First-principles data

Compound, Symmetry, Theory, Powder d [pm/V], Largest d with pump and harmonic polarised alike [pm/V], Miller ratio [pm/V]
YCuS2, P212121, DFT (r2SCAN), 2.41, 3.30, 0.008